Simulation summary

r2SCAN meta-GGA predicts that a neutral F vacancy defect (VF) (site 2 of 8) in monoclinic CaZn3F8 in Cm (36-atom supercell, elemental reference states) has a ΔE_f of 5.7 eV.
MACE-MPA-0 (machine-learned potential) gives a neutral Pt vacancy (6-fold site) in La3Rh2Pt7 in C2/m (36-atom cell, from the pure elements) a ΔE_f of 2.0 eV.